{"compound": "structural model 3 of SiO2 on (001)-oriented Si", "system": "Si atom (bonded to 3 Si at 2.30 to 2.42 Å; 2.5 Å from the defect's centre; 2.3 Å into the Si from the interface) at a Si vacancy with added 2 H (charge -1; spin moment 1 μB; 3.4 Å into the Si from the interface) in a stack", "method": "r²SCAN ΔSCF on HSE06 geometries", "remark": "atoms' shifts narrowly missed their lab check; one small model of the interface; the mean of any spin-split line; the frozen core made Si's shifts 12% too large in test molecules", "Si 2p core-level shift relative to the same atom in the defect-free structure [eV]": -1.02}
{"compound": "monoclinic HfO2(001)/amorphous SiO2 stack", "system": "Si atom (bonded to 3 O at 1.60 to 1.66 Å and 1 Si at 2.38 Å; 1.4 Å from the defect's centre; 1.4 Å into the amorphous SiO2 from the interface) at an O vacancy (charge 0; 1.9 Å into the amorphous SiO2 from the interface) in a stack", "method": "PBEsol ΔSCF on HSE06 geometries", "remark": "atoms' shifts narrowly missed their lab check; one small model of the interface; the frozen core made Si's shifts 12% too large in test molecules", "Si 2p core-level shift relative to the same atom in the defect-free structure [eV]": -0.50, "contribution of initial-state effects to the silicon 2p XPS shift compared with the same atom without the defect [eV]": -0.03, "final-state component of the Si 2p CLS vs. the same atom in the defect-free cell [eV]": -0.47}
{"compound": "SiO2 layer on the 4H-SiC(1-100) surface", "system": "Si atom (bonded to 3 C at 1.87 to 1.99 Å; 1.9 Å from the defect's centre; 1.8 Å into the 4H-SiC from the interface) at a C vacancy (charge 0; 3.7 Å into the 4H-SiC from the interface) in a stack", "method": "PBEsol ΔSCF on HSE06 geometries", "remark": "atoms' shifts narrowly missed their lab check; one small model of the interface; the frozen core made Si's shifts 12% too large in test molecules", "Si 2p BE shift (reference: mean peak position inside defect-free 4H-SiC) [eV]": -0.47, "ΔE_init(Si 2p) relative to the mean binding energy inside defect-free 4H-SiC [eV]": 0.04, "core-hole relaxation contribution to the Si 2p chemical shift vs. the defect-free 4H-SiC interior average [eV]": -0.51}